Calculated properties

Li4Sr3As2P2 (Immm) by r2SCAN shifted to the HSE06 gap -> calculated excess of the optical onset over the energy gap 1.14 eV, direct optical absorption onset E_onset at 10 μm⁻¹ 3.02 eV, direct absorption coefficient at 589 nm 4.8 per μm, ideal solar cell efficiency η (thickness L = 0.5 μm, direct absorption) 8.9 %
Zr3RhPt2Zn2Al (Amm2) by r2SCAN (remark: metallic, and in good metals electrons carry most of the heat) -> ratio of bulk to shear moduli (K/G) 3.49, compressional wave velocity 4.71 km/s, transverse elastic wave velocity vt 2.15 km/s, average elastic wave velocity vm 2.42 km/s, Debye temperature 278 K, minimum lattice thermal conductivity κ_min 0.75 W m-1 K-1
La2Ag4Zn3Al (P-4m2) by r2SCAN -> shear modulus G 12.9 GPa, modulus of elasticity in tension 36.6 GPa, negative ratio of transverse to axial strain 0.42, density 7.34 g/cm^3, incompressibility K 77.2 GPa, universal anisotropy 3.4
Ti2Zn2Al (Cmmm) by r2SCAN -> average Bader volume per Ti atom 12.5 Å3, average Bader volume per Zn atom 17.7 Å3, average Bader volume per Al atom 16.7 Å3